r2SCAN meta-GGA run on ScZrPd (P4mm) finished: bulk elastic modulus = 102 GPa
r2SCAN meta-GGA run on scandium iridium silicide (ScIrSi3) (I4mm) finished: bulk elastic modulus = 139 GPa
r2SCAN+rVV10 run on Y2Sb2O (C2/m) finished: bulk elastic modulus = 63 GPa
r2SCAN meta-GGA run on Hf8C5 (R-3m) finished: bulk elastic modulus = 178 GPa
r2SCAN+rVV10 run on Ca-Pd-Bi compound CaPd4Bi12 (Im-3) finished: bulk elastic modulus = 71 GPa
r2SCAN+rVV10 run on Cu3NbTe3S (R3m) finished: bulk elastic modulus = 41 GPa
r2SCAN+rVV10 run on Sr2NiRh (R3m) finished: bulk elastic modulus = 28 GPa
r2SCAN+rVV10 run on C12H22Co5O14 (P-1) finished: bulk elastic modulus = 29 GPa
r2SCAN meta-GGA run on thorium chromium boride (ThCr2B6) (Immm) finished: bulk elastic modulus = 254 GPa
r2SCAN meta-GGA run on Ba2Ag2CuMgF14 (C2/c) finished: bulk elastic modulus = 63 GPa
r2SCAN meta-GGA run on Sr-Ta-Ir compound SrTa2Ir2 (I4/mmm) finished: bulk elastic modulus = 142 GPa
r2SCAN meta-GGA run on Ta-W compound Ta4W (I4/m) finished: bulk elastic modulus = 219 GPa
r2SCAN meta-GGA run on tantalum boride (Ta3B4) (Immm) finished: bulk elastic modulus = 309 GPa
r2SCAN meta-GGA run on barium palladium boride (BaPd4B) (Pnma) finished: bulk elastic modulus = 105 GPa
r2SCAN meta-GGA run on B20 RhSi finished: bulk elastic modulus = 246 GPa
r2SCAN+rVV10 run on C11H14N2OS (P-1) finished: bulk elastic modulus = 12 GPa
r2SCAN meta-GGA run on La-Sc compound La5Sc4 (I4/mmm) finished: bulk elastic modulus = 32 GPa
r2SCAN+U run on KZrVF7 (Pnna) finished: bulk elastic modulus = 41 GPa
r2SCAN meta-GGA run on Pt2NiGe (Fmmm) finished: bulk elastic modulus = 214 GPa
r2SCAN meta-GGA run on V5S8 (P-1) finished: bulk elastic modulus = 64 GPa
r2SCAN meta-GGA run on SrCa3 (C2/m) finished: bulk elastic modulus = 16 GPa
r2SCAN meta-GGA run on Sc-Ni-Rh compound Sc4Ni2Rh (R-3m) finished: bulk elastic modulus = 97 GPa
r2SCAN meta-GGA run on Ni-Pt compound Ni3Pt (Pnma) finished: bulk elastic modulus = 210 GPa
r2SCAN meta-GGA run on Ca-Ni-Cu compound CaNiCu (Cm) finished: bulk elastic modulus = 78 GPa
r2SCAN meta-GGA run on Gd-Ru-Ga compound GdRuGa3 (Pm-3m) finished: bulk elastic modulus = 118 GPa
r2SCAN meta-GGA run on Nb-V-Co compound NbVCo2 (P4/mmm) finished: bulk elastic modulus = 199 GPa
r2SCAN+U run on CoIn2GeO6 (R3) finished: bulk elastic modulus = 172 GPa
r2SCAN meta-GGA run on La3Mg3Pt2Cu (P-62m) finished: bulk elastic modulus = 68 GPa
r2SCAN meta-GGA run on Sr-Ni-Ga compound SrNiGa6 (P4/mmm) finished: bulk elastic modulus = 76 GPa
r2SCAN meta-GGA run on Ca-Pt-Cu-Al compound CaPtCuAl5 (Imm2) finished: bulk elastic modulus = 93 GPa
r2SCAN meta-GGA run on LaIr2Ga5 (Immm) finished: bulk elastic modulus = 99 GPa
r2SCAN meta-GGA run on Hf2Zr3Ni2 (C2/m) finished: bulk elastic modulus = 117 GPa